Compound; Space group; System; observed; Functional; Remark; Result
tetragonal strontium hafnate; I4/mcm; (1 0 0)-oriented surface, 8.6 Å film; -; vdW-DF-C09; -; E_vac − E_CBM 2.07 eV
FeCoB2; Pmn21; Al substituting for Fe, 25% Al; -; GGA-PBEsol; -; "lattice parameter along the a axis 2.987 angstrom; unit-cell parameter b 5.294 angstrom; cell length c 3.937 angstrom; average distance from the impurity site to the 7 nearest atoms 2.213 angstrom; relative change in volume per atom 2.012 %"
TaNbP2; Cm; neutral Nb vacancy (site 2 of 3), 36-atom cell; -; GGA-PBEsol; doubtful; "total magnetic moment per cell 0.126 Bohr magnetons; largest local spin magnetic moment μ_spin 0.010 Bohr magnetons"
tungsten; Im-3m; (1 1 1)-oriented surface, 22.8 Å film; W (Im-3m): mean surface energy = 2.9 J/m² (crystal-vapor); r2SCAN+rVV10; doubtful: it includes the strain energy of another functional's geometry; surface energy γ 4.10 J/m²
Pb4SiGe; P4/mmm; (1 0 1)-oriented surface, 8.3 Å film; -; PW91; -; calculated bandgap 0.00 eV
dimanganese arsenide; P4/nmm; (1 0 0)-oriented surface, 5.3 Å film; -; GGA-PBEsol; -; work function Φ 4.13 eV
Ti3NbCN3; Cm; -; -; WC; -; density of states within about 0.2 eV of the Fermi energy 0.374 states/eV per atom
δ-Ni2Al3; -; (10-10)-oriented surface, 7.0 Å film; -; GGA-PBEsol; doubtful: it includes the strain energy of another functional's geometry; surface energy γ 2.39 J/m²
antifluorite sodium telluride; -; (1 1 0)-oriented surface, 10.4 Å film; -; HSE06@PBE; -; valence band maximum below the vacuum level 5.19 eV
ScInGa2Al4O12; P1; -; -; GGA-PBEsol; -; formation energy -2.66 eV per atom
In3Ga2Sb5; C2; -; -; GGA-PBEsol; -; minimum interatomic distance 2.652 angstrom
Si3CGe2; Imm2; (100) surface, 7.2 Å film; -; MS2; -; surface energy γ 1.25 J/m²